First-principles data

PBEsol on r2SCAN+rVV10 geometries gives a free-standing (112) film of 8 cation layers cut from tetragonal (P42/nmc) Hf0.5Zr0.5O2 (indexed on a 3.6 × 3.6 × 5.2 Å cell, Hf and Zr in alternate planes, with 1 × (O replaced by 2 F) on each face per 37 Å² cell) (remark: not checked against measurements; the film left that phase as it relaxed, and what it became depends on the search) an area-normalized excess energy ΔE/2A (average of both faces, relative to the crystal and free HF and H2O at 0 K) of 0.155 J m⁻², an energy above the monoclinic bulk (space group P21/c), with HF and H2O referenced to the free molecules at 0 K of 150.9 meV per cation and an abs. face-to-face vacuum-level offset of 0.00 eV.
HSE06 on r2SCAN+rVV10 geometries predicts that a free-standing (101) slab of tetragonal (P42/nmc) HfO2 with 2 cation layers (indexed using lattice constants 3.6 × 3.6 × 5.2 Å, uncoated, variable-cell relaxation in plane, as-cut area basis) (remark: not checked against measurements; the film left that phase as it relaxed, and what it became depends on the search) has a slab energy in excess of the bulk crystal divided by the total area of both surfaces of 0.756 J m⁻², a ΔE vs. bulk monoclinic (P21/c) of 681.9 meV per cation and an abs. face-to-face vacuum-level offset of 0.00 eV.
r2SCAN on r2SCAN+rVV10 geometries gives a free-standing (101) slab of tetragonal (P42/nmc) ZrO2 with 2 cation layers (indexed using lattice constants 3.6 × 3.6 × 5.2 Å, uncoated, variable-cell relaxation in plane, as-cut area basis) (remark: not checked against measurements; the film left that phase as it relaxed, and what it became depends on the search) a slab energy in excess of the bulk crystal divided by the total area of both surfaces of 0.867 J m⁻², a ΔE vs. bulk monoclinic (P21/c) of 694.7 meV per cation and an abs. face-to-face vacuum-level offset of 0.00 eV.